ωB97M-V//ωB97X-D3(BJ) gives the gas-phase dissociation RuMeF2⁻ → RuF2⁻ + CH3 (remark: not checked against measurements) an energy of dissociation at 0 K of 1.90 eV.
ωB97M-V//ωB97X-D3(BJ) gives the gas-phase reaction Fe(C2H4)(CO)3⁻ → Fe(CO)3⁻ + C2H4 (remark: not checked against measurements; a ground state's spin is unsure) an energy of dissociation at 0 K of 1.53 eV.
ωB97M-V//ωB97X-D3(BJ) predicts that the gas-phase dissociation Al(tBu)2⁺ → Al(tBu)⁺ + tBu (remark: not checked against measurements) has an energy of dissociation at 0 K of 2.41 eV.
ωB97M-V//ωB97X-D3(BJ) gives the reaction NiCl2(OH2)⁺(g) → NiCl2(g) + H2O⁺(g) (remark: not checked against measurements; spin-contaminated) an energy of dissociation at 0 K of 3.09 eV.
ωB97M-V//ωB97X-D3(BJ) gives the gas-phase dissociation SeCl3⁺ → SeCl2 + Cl⁺ (remark: not checked against measurements) an energy of dissociation at 0 K of 5.97 eV.
ωB97M-V//ωB97X-D3(BJ) gives the gas-phase dissociation InCl2(NEt2)⁺ → InCl2⁺ + NEt2 (remark: not checked against measurements; the ion is at best metastable) an energy of dissociation at 0 K of 2.73 eV.
ωB97M-V//ωB97X-D3(BJ) gives the gas-phase dissociation SiF(NHMe)⁺ → Si(NHMe)⁺ + F (remark: not checked against measurements) an energy of dissociation at 0 K of 3.71 eV.
ωB97M-V//ωB97X-D3(BJ) predicts that gas-phase fragmentation of the HC3N⁻ anion to H⁻ and neutral NCCC (parent molecule: cyanoacetylene) (remark: not checked against measurements) has an energy of dissociation at 0 K of 5.30 eV.
ωB97M-V//ωB97X-D3(BJ) gives the gas-phase dissociation ZrClBr2⁻ → ZrBr2⁻ + Cl (remark: not checked against measurements; a ground state's spin is unsure) an energy of dissociation at 0 K of 5.10 eV.
ωB97M-V//ωB97X-D3(BJ) gives RhF(CO)3⁺ → Rh(CO)3⁺ + F (gas phase) (remark: not checked against measurements) an energy of dissociation at 0 K of 2.68 eV.
ωB97M-V//ωB97X-D3(BJ) gives the gas-phase dissociation GeH3Et⁺ → GeH2Et⁺ + H (remark: not checked against measurements) an energy of dissociation at 0 K of 1.31 eV.
ωB97M-V//ωB97X-D3(BJ) predicts that the gas-phase dissociation GeH2I⁻ → GeHI + H⁻ (remark: not checked against measurements) has an energy of dissociation at 0 K of 3.69 eV.